First-principles data

Within DD-RSH-CAM, a neutral Ga-on-P antisite (site 2 of 2) in GaAl6P4As3 (Imm2) (28-atom cell) (remark: doubtful: the moment doesn't fit the electron count, so bands are partly filled on this k-mesh) is found to have a calculated occupied-unoccupied gap of 0.000 eV, a net μ_spin per cell of 1.5 μ_B and a max. atomic spin moment ms of 0.261 μ_B.
Within HSE, Fe substituting for Ti (site 2 of 2) in HfTi2SiO8 (Cmm2) (1 in 4) is found to have a calculated occupied-unoccupied gap of 1.662 eV, a net μ_spin per cell of 4 μ_B and a max. atomic spin moment ms of 3.396 μ_B.
Within r²SCAN, a neutral antimony vacancy (V_Sb) (site 2 of 2) in In2Al5As5Sb2 (Cm) (42-atom supercell) is found to have a calculated occupied-unoccupied gap of 0.028 eV.
Within r²SCAN, neutral interstitial oxygen (O_i) in SrRuCoO6 (P312) (27-atom supercell) (remark: doubtful) is found to have a calculated occupied-unoccupied gap of 0.145 eV.